Crystal; Space group; System; Functional; Remark; Result
CaYCo₂Al; Imm2, No. 44; -; PBEsol; -; θD from elastic constants 346.1 K
IrMo₇; Fm3̄m, No. 225; -; SevenNet-0 (machine-learned potential); -; frequency of the lowest Γ-point optical mode (negative values denote imaginary frequencies) -99.64 cm^-1
ZnCu₇; Fm3̄m, No. 225; -; r²SCAN; -; density of states within about 0.2 eV of the Fermi energy 0.294 states/eV per atom
BaHfTa₂O₈; P3̄m1, No. 164; -; DD-r²SCANH; -; calculated min. direct gap 7.700 eV
IrMn₇; Fm3̄m, No. 225; -; MACE-MPA-0 (machine-learned potential); -; B0 144 GPa
Nb3CrAl2B2; P3m1; -; HSE06; -; enthalpy of formation -0.28 eV/atom
CaLa₃Au₂Si₂; P1, No. 1; -; r²SCAN; -; enthalpy of formation -0.78 eV/atom
TaMoCN; P6₃mc, No. 186; P3m1 ordering, 25% unlike pairs; r²SCAN; -; atomic volume 10.7 Å3/atom
CO₂; R3̄c, No. 167; at p = 1 GPa; LDA; -; CBM effective mass 0.73 mₑ
Ba₃MoO₆; C2/m, No. 12; -; LDA; doubtful: it includes the strain energy of another functional's geometry; enthalpy of formation -2.99 eV/atom
NiAg₂Cu₄; R3m, No. 160; at p = 5 GPa; PET-OMat-S (machine-learned potential); -; atomic volume 13.0 Å3/atom
Cs2LiCoF6; P-3m1; -; HSE06; doubtful: the run may have ended in a false, metastable or unconverged electronic or spin state; maximum atom-resolved spin moment 0.000 Bohr magnetons
MoNiAg₂Al₆; Amm2, No. 38; -; PET-OMat-S (machine-learned potential); -; atomic volume 15.3 Å3/atom
CuPdNi₂Al₂; Amm2, No. 38; -; MACE-MPA-0 (machine-learned potential); -; B0 148 GPa
ZnSnO₃; Amm2, No. 38; -; SOGGA; -; CBM effective mass 0.22 mₑ
ordered SrSi₀.₅Ge₀.₅H₆; R3̄m, No. 166; -; r²SCAN; doubtful; orientationally averaged effective hole mass (harmonic average) 0.773 mₑ